Formula & Symmetry & System & Theory & Result \\
\hline
tetragonal ScTaGe & P4/nmm & (100) surface plane, slab: large & RPBE & DFT-RPBE adsorption energy E_ads of O -3.379 eV \\
Sc2Rh5Si & Pbam & - & r2SCAN & modulus of elasticity in shear 83 GPa; elastic modulus 218 GPa \\